* Ba₂Ir₂ZnSn₃ (space group Cm): HSE06 calculated band gap 0.00 eV
* Ni₂RhSb (space group P4/mmm): r2SCAN CIE L* 84, CIELAB a* (+ red, − green) 0.00, CIELAB b* 6, C* 6
* ordered Hf₁.₅Zr₀.₅Rh (space group P4mm): r2SCAN elastic tensor component C11 222 GPa, elastic tensor component C12 128 GPa, elastic tensor component C13 118 GPa, elastic tensor component C33 202 GPa, elastic tensor component C44 72.8 GPa, elastic tensor component C66 67.1 GPa
* Cs₃LaBi₂O₆ (space group P3̄m1): r2SCAN + SOC magnitude of the valence-band spin splitting 0.00 meV, valence-band spin-splitting coefficient α 0.00 eV Å, spin splitting of the conduction band 0.00 meV, conduction band spin splitting parameter α_c 0.00 eV Å
* BiNiCrO₅ (space group P1̄): r2SCAN+U elastic tensor component C11 133 GPa, elastic tensor component C12 45.1 GPa, elastic tensor component C13 42.9 GPa, elastic tensor component C22 136 GPa, elastic tensor component C23 45.0 GPa, elastic tensor component C33 115 GPa
* Ti4AuIn (space group Cmmm): r2SCAN Drude plasma energy ħΩ_p 3.23 eV, v_F,rms 3.35 ×10⁵ m/s, ρ_0 × λ 17.6 ×10⁻¹⁶ Ω m², minimum plasma frequency 3.15 eV, ω_p,max 3.32 eV, resistivity × MFP along the best axis 15.5 ×10⁻¹⁶ Ω m²
* Ca₃Pt₃Tl₂Pb (space group Amm2): r2SCAN platinum 5d occupation number per atom 9.3, centroid of the occupied Pt 5d PDOS (E_F = 0) -2.91 eV, thallium 6s occupation number per atom 1.6, centroid of the occupied Tl 6s PDOS (E_F = 0) -6.74 eV, thallium 6p occupation number per atom 2.3, centroid of the occupied Tl 6p PDOS (E_F = 0) -2.62 eV
* SrIn₃Sn (space group Cmcm): r2SCAN average interband contribution to Im(ε) in the 800–2500 nm range 25